Calculated properties

Crystal & Symmetry & Theory & Remark & Electron effective mass m* [m₀] \\
\hline
InAl$_3$As$_4$ & P1 & PBEsol & - & 0.08 \\
Nb$_2$Ir$_2$GaBi & I$\bar{4}$2d & PBEsol & doubtful & 0.24 \\
YScTaNbO8 & P2 & PBEsol & doubtful & 2.14 \\
K2NaLiTe2 & P-4m2 & HSE06 & - & 0.24 \\
Cu$_2$Al$_2$S$_2$TeSe & Pm & r2SCAN & doubtful & 0.23 \\
Tl2LiAgI2Cl2 & Pmm2 & r2SCAN & - & 1.20 \\
MgCd$_3$Zn$_2$S$_6$ & P31m & r2SCAN & - & 0.20 \\
Hf4Te3SH4Br4 & R3m & r²SCAN+D3(BJ) & - & 0.59 \\